DFT results

With DFT-r2SCAN, we obtain for FeGeO3 (Cmcm) a magnetic moment per atom of 0.80 μ_B/atom.

Calculations on Hf₃RhMn₂Al₃ (P6̄2m, no. 189) with DFT-r2SCAN yield a magnetic moment per atom of 0.53 μ_B/atom.

Calculations on Ru₂Ge (P6₃/mmc, no. 194) with DFT-r2SCAN yield a magnetic moment per atom of 0.45 μ_B/atom.

With PBEsol+U, we obtain for MgMnF₆ (Fm3̄m, no. 225) (spins 90° spiral) a magnetic moment per atom of 0.00 μ_B/atom.